monoclinic HfTa$_{2}$Pt$_{2}$S$_{10}$ in C2/m / r2SCAN meta-GGA (remark: doubtful: it includes the strain energy of another functional's geometry) / E$_{f}$ -0.98 eV per atom
rhombohedral CuSiAsO in R3m / HSE06 hybrid DFT / E$_{f}$ -0.71 eV per atom
orthorhombic lead metastannate in Cmcm / DFT (PBEsol) / E$_{f}$ -1.46 eV per atom
monoclinic V$_{2}$CdCl$_{6}$ in C2/m / DFT (PBEsol) (remark: not the ground state; doubtful: it includes the strain energy of another functional's geometry) / E$_{f}$ -1.22 eV per atom
rhombohedral PtGe$_{4}$S$_{2}$Se$_{3}$ in R3m / PET-OMAD-S (machine-learned potential) / E$_{f}$ -0.20 eV per atom
monoclinic CaYAgS$_{3}$ in C2/m / SG4 / E$_{f}$ -1.56 eV per atom
tetragonal Ir$_{2}$ZnGa in P4/mmm / mBEEF / E$_{f}$ -0.35 eV per atom
rhombohedral Pb$_{3}$ZnSTe$_{3}$ in R3m / PET-OMAD-S (machine-learned potential) / E$_{f}$ -0.25 eV per atom
Cs2NiPdCoS4 in C2/m / HSE06 hybrid DFT / E$_{f}$ -0.95 eV per atom
tetragonal NiCoS$_{2}$ in P-4m2 / DFT-LDA / E$_{f}$ -0.57 eV per atom
tetragonal BaAu$_{2}$Ga$_{2}$ in I4/mmm / revTPSS (remark: doubtful: it includes the strain energy of another functional's geometry) / E$_{f}$ -0.52 eV per atom
tetragonal TaOsRh$_{2}$ in P4/mmm / HSE06 hybrid DFT / E$_{f}$ -0.57 eV per atom